Computed values

* 3C-SiC (space group F-43m, cubic), Ga_{C} center, 1E20 defects/cc, defect charge -1, free-carrier scattering off: PBEsol (partly with r2SCAN force constants) + T-matrix and Boltzmann transport (remark: the same calculation in r2SCAN missed its lab check on dopants that give free carriers; the defect's scattering is probably a little low; may not be converged in the phonon mesh) phonon thermal conductivity degradation (T = 300 K) 61 %, added lattice thermal resistivity Δ(1/κ_L) at 300 K 3.2 m K/kW
* MgO (space group Fm-3m, cubic), N_{O} center, defect density 1e20 cm-3, +1 charge state, 2 unpaired spins, electron-phonon scattering not included: HSE06 (partly with r2SCAN force constants) + T-matrix and Boltzmann transport (remark: the same calculation in r2SCAN missed its lab check on dopants that give free carriers; the defect's scattering is probably a little low; leaves out scattering by the defect's spin or reorientation) phonon thermal conductivity degradation (T = 300 K) 24 %, added lattice thermal resistivity Δ(1/κ_L) at 300 K 5.7 m K/kW
* Si-I, Rh_{Si} center, 1E20 defects/cc, defect charge +1, free-carrier scattering off: r2SCAN + T-matrix and Boltzmann transport (remark: this method missed its lab check on dopants that give free carriers) phonon thermal conductivity degradation (T = 300 K) 54 %, added lattice thermal resistivity Δ(1/κ_L) at 300 K 7.0 m K/kW
* C (space group Fd-3m, cubic), Mg_{i} center, 1E20 defects/cc, defect charge +2, free-carrier scattering off: HSE06 (partly with r2SCAN force constants) + T-matrix and Boltzmann transport (remark: the same calculation in r2SCAN missed its lab check on dopants that give free carriers; from a small supercell, whose images affect the defect strongly) phonon thermal conductivity degradation (T = 300 K) 74 %, added lattice thermal resistivity Δ(1/κ_L) at 300 K 1.1 m K/kW
* c-BN, Zn_{i} center, 1E20 defects/cc, defect charge +2, free-carrier scattering off: r2SCAN + T-matrix and Boltzmann transport (remark: this method missed its lab check on dopants that give free carriers; the defect's scattering is probably a little low) phonon thermal conductivity degradation (T = 300 K) 69 %, added lattice thermal resistivity Δ(1/κ_L) at 300 K 2.8 m K/kW
* bixbyite In2O3 (space group Ia-3, cubic), Ga_{In} center, In(S6) site, charge q = 0, n_def = 1e20 cm⁻³: PBEsol (partly with r2SCAN force constants) + T-matrix and Boltzmann transport (remark: the same calculation in r2SCAN missed its lab check) phonon thermal conductivity degradation (T = 300 K) 2.8 %, added lattice thermal resistivity Δ(1/κ_L) at 300 K 2.3 m K/kW
* beta-Ga2O3 (space group C2/m), Sn on Ga's site, octahedral Ga site, charge +1, no free-carrier scattering, 1e20 defects/cm³, averaged over directions: PBEsol (partly with r2SCAN force constants) + T-matrix and Boltzmann transport (remark: the same calculation in r2SCAN missed its lab check on dopants that give free carriers; the defect's scattering is probably a little low; probably a little high, from the phonon mesh) phonon thermal conductivity degradation (T = 300 K) 6.0 %, added lattice thermal resistivity Δ(1/κ_L) at 300 K 3.7 m K/kW
* alpha-Al2O3, P_{O} center, q = -1, defect density 1×10²⁰ cm⁻³, without phonon-carrier scattering, orientational average: r2SCAN + T-matrix and Boltzmann transport (remark: this method missed its lab check on dopants that give free carriers; the defect's scattering is probably a little low) phonon thermal conductivity degradation (T = 300 K) 26 %, added lattice thermal resistivity Δ(1/κ_L) at 300 K 9.1 m K/kW